DFT results

Within HSE06 (relaxed in HSE06), amorphous Ga-Zn-O (Ga:Zn = 2:1) containing one interstitial O$_{2}$ molecule (at a site beside a void where it rests at charge 0 as a triplet O2 molecule, with O bonded to no metal, and O bonded to Zn at 2.49 Å, Fermi level at the conduction band minimum, against O2 gas) (remark: a learned potential made the glass; not checked against measurements, and a related check on crystals missed; without dispersion; one site in one model) is found to have a formation energy at charge 0 of 0.83 eV, a formation energy at charge -1 of -0.84 eV and a formation energy at charge -2 of -2.28 eV. Within RPBE//rev-vdW-DF2, CCHC adsorbed on Rh(111) precovered with 4.0 CH3C per nm² (1.01 nm² cell) (remark: the same calculation in rev-vdW-DF2 missed its lab check on clean surfaces) is found to have a formation energy with CH$_{4}$(g) and H$_{2}$(g) as reference states of 5.11 eV and an adsorption energy penalty vs. the clean surface (positive = weaker binding) of 0.21 eV. a substitutional nitrogen impurity (N_O) in amorphous In-Ga-Zn-O of composition In:Ga:Zn = 2:1:1 (at an O site originally bonded to Ga at 1.79 Å, Zn at 1.93 Å, In at 2.08 Å, Fermi level at the conduction band minimum, against ½N2 and ½O2) was studied in r2SCAN (remark: a learned potential made the glass; not checked against measurements, and a related check on crystals missed; one site in one model), where its formation energy at charge +1 equals 5.09 eV and its formation energy at charge -1 equals 4.77 eV. Al(C2H5)2Cp adsorbed on Al-terminated Al3Ti(110) was studied in r²SCAN+rVV10//rev-vdW-DF2 (remark: the same calculation in rev-vdW-DF2 missed its lab check), where its formation energy (against Al(C2H5)2Cp(g)) equals -1.12 eV and its formation energy E$_{f}$ with respect to solid aluminum and gaseous CH$_{4}$ and H$_{2}$ equals 8.54 eV.